Simulation summary

The (100) surface of Sc4AlN5 [C2/m] (9.1 Å film) was studied in PET-OMat-S (machine-learned potential), where its surface energy equals 3.03 J/m2.
Within PET-OMat-S (machine-learned potential), In2GaP3 [I-4m2] is found to have a volume of 24.5 Å³/atom.
The (110) facet of BaSrBiCl [No. 123] (slab thickness = 9.9 Å) was studied in r2SCAN meta-GGA, where its electron affinity equals 2.50 eV.
Within GGA-PBE, Ti4Co4Sb3As [P-43m] is found to have a formation energy of -0.68 eV/atom.
Within SevenNet-l3i5 (machine-learned potential), ordered Cs₀.₂₅K₀.₇₅Br [No. 229] is found to have a transverse speed of sound in a polycrystal of 1.424 km/s and an elastic Debye temperature of 143.5 K.
Within GGA-PBEsol, the neutral point defect Vac_Ga in BaPtZnGa [No. 160] (32-atom simulation cell) is found to have a mean outward shift of the defect site's first shell of neighbours of -0.072 Å and a largest shift of a host atom of 0.239 Å.
Within GGA-PBE, MoRuN₂ [No. 58] is found to have a lattice constant a of 4.925 Å, a lattice constant b of 5.626 Å, a lattice constant c of 2.865 Å, a density of 9.414 g/cm³, a mean distance to the nearest neighbour of 2.154 Å and a shortest distance between two atoms of 2.153 Å.
Within PBE0@PBE, Mg₂Cd₄Te₅S [No. 8] is found to have a calculated band gap of 2.46 eV.